DFT results

As measured, LiNbO3 (R3c) has a density of 4.628 g/cm³ (ilmenite, single crystal). Calculations on ferroelectric LiNbO$_3$ with DFT (r2SCAN) yield a crystal density of 4.64 g/cm³, a decomposition energy (negative if stable) of -27 meV atom⁻¹ and an E$_{coh}$ of 6.09 eV atom⁻¹.
Calculations on chalcopyrite MgSiAs$_2$ (I-42d, tetragonal) with AMSET without the carriers' screening of phonons (r²SCAN's bands fitted to HSE06's, with spin-orbit coupling) yield a ratio of POP to total scattering rate for electrons in the pristine crystal at T = 600 K of 94 %, an AMSET n-type PF_best/PF_worst at 600 K and the optimal doping for the best axis of 1.6, an AMSET power factor at 600 K and optimal electron doping along the most favourable axis of 29.9 μW/(cm K²), an AMSET n-type conductivity at 600 K for n = 10¹⁹ cm⁻³ of 124 S/cm and an AMSET carrier mobility at an n-type doping level of 10¹⁹ cm⁻³ and T = 600 K of 78 cm² V⁻¹ s⁻¹.